Simulation summary

| Formula | Symmetry | Case | Theory | Remark | Result |
|---|---|---|---|---|---|
| antipolar orthorhombic (Pbca) Hf0.5Zr0.5O2 with Gd on 6.25% of the cation sites and compensating vacancies on 1.56% of the O sites | - | clamped to the polar phase's (111) plane at -2% biaxial strain, in its own lowest orientation, one quasi-random Hf15Zr15Gd2O63 cell | r2SCAN+rVV10 | - | mean Bader charge on Gd atoms 2.18 e; mean Bader charge on Hf atoms 2.72 e; mean Bader charge on Zr atoms 2.68 e; mean Bader charge on O atoms -1.36 e |
| one N atom replacing one O atom in amorphous In-Ga-Zn oxide (In:Ga:Zn atomic ratio 5:1:6) | - | O site originally coordinated by Ga (1.83 Å), Zn (1.90 Å) and In (2.20 Å) | DD-PBE0 | a learned potential made the glass; not checked against measurements, and a related check on crystals missed; a single hole may be bound too weakly; one site in one model | effective U of the defect 0.11 eV |
| bixbyite In2O3 | - | N_{i}, charge +2, C1 symmetry, local vibrational mode: the 3rd highest of 3, mostly of atoms other than the defect's N | r2SCAN | its lab check passed, but had no case like this | isotopic shift in harmonic frequency on replacing the defect's ¹⁴N with ¹⁵N -2.2 1/cm |
| amorphous InGaZnO4 of low density (5.24 g/cm³) | - | In atom (neighbours O at 2.07, 2.13, 2.15, 2.16 and 2.21 Å; nearest metal Ga at 3.18 Å; 4.75 Å from the defect) at an O vacancy (charge +1; the missing O was bonded to 2 Ga and 1 Zn; nearest metals Ga at 1.8 Å, Ga at 1.8 Å, Zn at 2.1 Å, Zn at 2.9 Å and Zn at 3.6 Å) | r2SCAN | not checked against measurements; a learned potential made the glass; the structure isn't a minimum in HSE06; this method's Ga and In couplings were 30 to 70% too small in two measured radicals; the isotropic part lacks core polarization; this form is never the stable one in HSE06 | A_iso(¹¹⁵In) 69.0 MHz; smallest-magnitude principal value of the ¹¹⁵In hyperfine tensor 67.8 MHz; second-strongest principal hyperfine coupling to the indium-115 nucleus 68.0 MHz; principal value of A(¹¹⁵In) with the largest magnitude 71.2 MHz |
| bare Ru(0001) surface | - | surface Ru atom (bonded to 9 Ru, and to N and C of the adsorbate; 0.1 Å above the adsorbate-free surface's top heavy atom) beside intact adsorbed imidazole, adsorbed at a surface density of 0.99 × 10¹⁴ per cm² | r2SCAN on r2SCAN+rVV10 geometries | - | Bader effective charge of ruthenium in the ground state 0.14 e; Bader charge on core-ionised Ru, counting the hole's positive charge -0.15 e |
| gas-phase addition TS for WOF4 + SiH4 → W(SiH3)(OH)F4 | - | on the S = 0 spin surface | ωB97X-D3(BJ) | - | imaginary-mode wavenumber (magnitude) 1415 1/cm; length of the additional W-H bond between the two reactants 1.91 Å; MBO(W–H) for the additional bond between reactants 1 and 2 0.21; sum of Hirshfeld charges on the atoms of the first reactant -0.16 e |
| reaction Cu(dmap)2* → Cu(CH3N(CH3)CH2C(CH3)O)(dmap)* + H* on Al-terminated θ-CuAl2(001) precovered with 1.6 dmap per nm² | - | 1.83 nm² cell, dmap: 1-dimethylamino-2-propoxide | rev-vdW-DF2 | the layer rearranges into a higher form than its reference, and a lower one may exist | stretched C-H bond length in the TS geometry (bond breaking) 1.98 Å; imaginary frequency of the transition state (magnitude, rigid slab) 578 1/cm; q_ads(TS), net Bader charge -2.79 e; E_ZPE(TS) − E_ZPE(IS) -0.23 eV |
| diamond cubic Si | Fd-3m | Ge on Si's site next to interstitial Cr, charge +1, spin 5/2, about C2v symmetry, nucleus: Si with 4 Si at 2.33 to 2.42 Å and 1 Cr at 2.47 Å, 2.47 Å from the atom with the most spin, mean of 2 alike | r2SCAN on HSE06 geometries | - | Voronoi spin population of the atom 0.109 electrons |
| Hf-alloyed anatase TiO2 with 4 Hf on the Ti sublattice per 8 formula units | - | stress-free P21 structure, one SQS configuration, indexed on the ideal anatase cell with a ≤ b | PBEsol on r2SCAN+rVV10 geometries | not checked against measurements | avg. O Born effective charge (BEC, aa component) -2.91 e; mean Born charge of oxygen in the b direction -2.91 e; ⟨Z*cc⟩ of O -2.61 e |
| monoclinic HfO2 | - | La_{Hf}, charge 0, spin 1/2, about C1 symmetry, nucleus: O with 2 Hf at 2.04 to 2.10 Å, 1 O at 2.10 Å and 1 La at 2.36 Å, with the most spin | HSE06 | - | principal component of A(¹⁷O) with the smallest absolute value 24.2 MHz; ¹⁷O A-tensor eigenvalue of intermediate magnitude 25.7 MHz; oxygen-17 hyperfine interaction tensor eigenvalue farthest from zero -218 MHz; core spin-polarisation contribution to A_iso(¹⁷O) 69.6 MHz |
| gaseous SiF3(OCH2CF3) | - | name: trifluoro(2,2,2-trifluoroethoxy)silane | ωB97M-V//ωB97X-D3(BJ) | - | O 2p character of the vertically ionized orbital 55 %; F 2p character of the vertically ionized orbital 18 %; C 2p character of the vertically ionized orbital 15 %; H 1s character of the vertically ionized orbital 6 %; r_rms (ionized orbital, vertical ionization) 1.6 Å |
| sinoite (N2OSi2) | - | V_{N}, charge +2, spin 1/2, about C1 symmetry, nucleus: N with 3 Si at 1.69 to 1.74 Å, 1.69 Å from the atom with the most spin | HSE06 | this charge is never the stable one | integrated p spin density inside the atomic PAW sphere 0.036 electrons |
| interstitial hydrogen in amorphous gallium zinc oxide (Ga:Zn = 2:1) | - | simulation cell of 168 atoms, sample ID 8 | r2SCAN + transition-state theory | a learned potential made the glass; the activation energy is too high, to judge by measurements | log₁₀ Dq (cm² s⁻¹), q = +1, at 100 °C -18.0; log₁₀ Dq (cm² s⁻¹), q = +1, at 200 °C -14.6; log₁₀ Dq (cm² s⁻¹), q = +1, at 300 °C -12.3; log₁₀ Dq (cm² s⁻¹), q = +1, at 400 °C -10.7 |
| amorphous In-Ga oxide (In:Ga = 1:2) | - | O atom (bonded to 2 In and 1 Ga; 3.46 Å from the defect) at an O vacancy (charge +2; the missing O was bonded to 4 In; nearest metals In at 2.0 Å, In at 2.2 Å, In at 2.5 Å, Ga at 3.2 Å and In at 3.5 Å) | HSE06 on r2SCAN geometries | such values missed their lab check; a learned potential made the glass; includes a lasting rearrangement of the glass; the sign means little, as η is near 1 | ¹⁷O C_Q 6.44 MHz |
| isolated neutral Mo–Hg atom pair | - | putative electronic ground state | scalar-relativistic r2SCAN | - | energy gap between the two lowest electronic configurations found at 0.4 Å 0.41 eV; energy gap between the two lowest electronic configurations found at 0.45 Å 0.70 eV; energy gap between the two lowest electronic configurations found at 0.5 Å 0.24 eV; energy gap between the two lowest electronic configurations found at 0.6 Å 0.34 eV; energy gap between the two lowest electronic configurations found at 0.7 Å 0.01 eV; energy gap between the two lowest electronic configurations found at 0.8 Å 0.02 eV |
| an O vacancy with added N near the interface of amorphous Al2O3 on bixbyite In2O3(001) | - | 0.1 Å into the amorphous Al2O3 from interface 1 | HSE06 | one site in one model; a nearby site is lower; a lower state of another sort isn't counted; a lower structure may be missing; not checked against measurements | BE w.r.t. free N atom (positive = bound, EF at bixbyite In2O3 CB edge) 4.31 eV |
| gas-phase reaction [Sr(Me-amd)2]2 → 2 Sr(Me-amd)2 | - | Me-amd: N,N'-dimethylacetamidinato | ωB97M(2)//PBE0-D3(BJ) | not checked against measurements | ΔH_diss at 298 K 194.3 kJ/mol |
| initially bare monoclinic ZrO2(-111), after adsorbing 6.8 HF per nm² | - | removal of one surface atom as H2O(g), 1.33 nm² cell | r2SCAN+rVV10 | not checked against measurements; a rebuilt layer, which a real surface needn't reach; an upper bound | removal energy at the easiest site found, with any ligands taken from the surface 1.49 eV |
| gas-phase electron-impact dissociative ionization InF2Br + e⁻ → F⁺ + InFBr + 2e⁻ | - | - | ωB97M-V//ωB97X-D3(BJ) | not checked against measurements | thermochemical onset at 0 K 21.85 eV |
| Pca2₁ HfO2 with Ca on 3.12% and Nb on 6.25% of the cation sites | - | zero pressure, one Hf29Nb2CaO64 SQS | HSE06 | - | mean static dielectric constant at fixed strain 22.1; long-axis (a) static dielectric constant, strain-clamped 19.4; ε22^S (static) 24.2; clamped static relative permittivity along the polar axis c 22.6 |
| otherwise H-covered 4H-SiC(000-1) | - | reaction SiH3* + H* → SiH2* + H2(g) (elimination from an adsorbed fragment; the group's H leaves with the other site's H) at two neighbouring top atoms (C-SiH3 and C-H), 0.98 nm² cell | RPBE//r2SCAN+rVV10 | not checked against measurements | energy of reaction including desorption of the gaseous product 1.62 eV; reaction energy (to the adsorbed products, before desorption) 1.66 eV; gaseous product desorption energy -0.04 eV |
| α-Al2O3 | - | Fe_{i} | HSE06 | a lower state may be missing; less sure for a partly filled d or f shell; a charge may not be stable; the carriers may be the host's own; the host's gap may be too narrow; this method missed its lab check | E(4+/3+) - E_VBM 0.16 eV; E_CBM - E(4+/3+) 7.95 eV |
| GaN, layered hexagonal, buckling suppressed by constraint, cation-site dopants Zn (4.17%) and Hf (4.17%) | - | zero pressure, one Ga44Zn2Hf2N48 SQS | HSE06 on r2SCAN+rVV10 geometries | not checked against measurements | relative energy with respect to the wurtzite phase 429.3 meV per formula unit |
| Ge | Fd-3m | ordered alloy with Sn on 1 of 2 Ge sites, neutral GeSn cell of symmetry F-43m, in shear on (111) along [11-2], other stresses relaxed | r2SCAN | - | length of the most stretched Ge–Sn bond at 17.5% shear strain 2.695 Å; length of the most stretched Ge–Sn bond at 21% shear strain 2.701 Å; length of the most stretched Ge–Sn bond at 24.5% shear strain 2.705 Å; length of the most stretched Ge–Sn bond at 28% shear strain 2.712 Å; length of the most stretched Ge–Sn bond at 31.5% shear strain 2.720 Å |
| gaseous SiH3(NsBu2) | - | name: (di-sec-butylamino)silane (DSBAS) | ωB97M-V//ωB97X-D3(BJ) | - | positive-ion energy change on relaxing from the neutral's geometry -0.39 eV |
| gas-phase dissociation WPhCl5 → WPhCl4 + Cl | - | - | B2GP-PLYP-D3(BJ)//ωB97X-D3(BJ) | not checked against measurements | energy required to break the bond at T = 0 K 2.02 eV |
| reduced-density amorphous SiO2 | - | one Kr atom | PBE0-D3(BJ) on r2SCAN+rVV10 geometries | not checked against measurements; the glass is a bond-switching model | median over 5 cells of the minimum solution energy (relative to the free gas, negative if bound) -0.29 eV |
| bimolecular gas-phase insertion step SiH2 + MoCl5 → Mo(SiH2Cl)Cl4 | - | - | ωB97X-D3(BJ) | - | r(Mo···Cl) in the product (cleaved bond) 2.78 Å; Mo–Cl Mayer bond order in the product (broken bond) 0.32; r_Mo–Si (new bond, product geometry) 2.48 Å; Mo-Si Mayer BO (bond formed, product) 0.87; r_Si–Cl (new bond, product geometry) 2.07 Å; Si-Cl Mayer BO (bond formed, product) 1.01 |
| diffusion of the Sc self-interstitial along the coincidence interface of Al3Sc(111) with Si-terminated 3C-SiC(111) | - | periodic interface cell with 4:13 surface cells, 13.9° between the lattices, SiC strain 4.1% × 4.1% | r2SCAN | this method missed its lab check; an idealized interface; the defect's lowest form includes an antisite, and might come apart | defect segregation energy, E_seg, from the Al3Sc bulk to the boundary (negative for attraction) -2.45 eV |
| reaction Ir(acac)* + H* → Ir* + Hacac* on Ir(111) | - | Hacac: acetylacetone (enol), acac: acetylacetonate | optB88-vdW//rev-vdW-DF2 | this method puts whole depositions too far uphill | reaction energy with each species adsorbed separately 0.65 eV |
| amorphous Ga2O3 (a-Ga2O3) | - | O atom (neighbours Ga at 1.84 Å (which has 4 O), Ga at 1.87 Å (4 O), Ga at 2.08 Å (5 O); 3.33 Å from the defect) at an O vacancy (charge +2; the missing O was bonded to 3 Ga; nearest metals Ga at 2.2 Å, Ga at 2.3 Å, Ga at 2.7 Å, Ga at 3.3 Å and Ga at 3.8 Å), broadened by 1 eV, energy scale aligned to the experimental peak of ZnO | r2SCAN with a full core hole | such values missed their lab check; a learned potential made the glass | oxygen K-edge photoabsorption onset (defined by σ reaching 0.25 Mb) 532.56 eV; centroid energy of the O K-edge absorption spectrum between 528 and 548 eV 538.70 eV; energy position of peak 1 of 2 in the O K-edge X-ray absorption near-edge structure 534.5 eV; photon energy of O K-edge absorption peak 2 of 2 540.6 eV |
| substitutional Sr on the Al site at the 180° domain wall lying in the (10-10) plane of wurtzite AlN | - | zigzag inversion domain boundary (IDB*), charge state q = -1, one defect per 93 Å² of wall, planar wall motion | r2SCAN+rVV10 | not checked against measurements | energy barrier for moving the defect-free domain wall over the same wall area 3.109 eV |